DFT results

Compound, Symmetry, Functional, Remark, Magnetization M [Bohr magnetons per atom]
vanadium oxyphosphate, P4/nmm, r²SCAN+U, -, 0.00
barium calcium carbonate, R3m, r²SCAN, -, 0.00
potassium tetrafluoromanganate(III), C2/m, r²SCAN+U+rVV10, the magnetic order is undecided, 0.67
BaTiO3, P63mc, r²SCAN, -, 0.00
BaBeC3, P4/nmm, r²SCAN+rVV10, -, 0.00
strontium hafnate, Cmcm, r²SCAN, -, 0.00
NaLi2TaTe4, P-42m, r²SCAN, -, 0.00
Rb2TlScF6, F-43m, r²SCAN0, -, 0.00
NaCaPuF6, P3, r²SCAN, the magnetic order is undecided, 0.00
U2TiO6, P2/c, r²SCAN, the magnetic order is undecided, 0.44
LiNiH3, Pm-3m, r²SCAN, -, 0.00
SrRh2Pt3Si3, Cmcm, r²SCAN, -, 0.00
CaTa3C4, R-3m, r²SCAN, -, 0.00
Sr2LuNbO6, Fm-3m, r²SCAN, -, 0.00
CsTlHfF6, P-3, r²SCAN, -, 0.00
Sr2ThO4, I4/mmm, r²SCAN+rVV10, -, 0.00
Cs3V2O5F4, P-1, r²SCAN, -, 0.00
rock-salt lanthanum monotelluride, -, vdW-DF3-opt2, -, 0.00
CsMnCrSe2, Cccm, r²SCAN, -, 0.00
RbPd2F5, Imma, r²SCAN, -, 0.00
NbVF6, Fm-3m, r²SCAN, -, 0.00
NbMoO3Cl5, Cm, r²SCAN+rVV10, -, 0.00
Pb2ThTiO6, P4mm, r²SCANh, -, 0.00
TlPbAcSe6, I4cm, r²SCAN, -, 0.00